La:Hf<sub>0.75</sub>Zr<sub>0.25</sub>O<sub>2</sub> in the antipolar Pbca phase, 6.25 cation% La, with compensating V_O on 1.56% of O sites, cell and ions relaxed to zero stress, single Hf<sub>23</sub>Zr<sub>7</sub>La<sub>2</sub>O<sub>63</sub> SQS cell by HSE06 on r2SCAN+rVV10 geometries (remark: not checked against measurements) => E<sub>HOMO</sub> − E<sub>HOMO</sub>(polar Pca2_1 phase), anion-aligned -0.03 eV, ΔE<sub>C</sub> relative to the polar Pca21 phase (aligned at the anions) 0.09 eV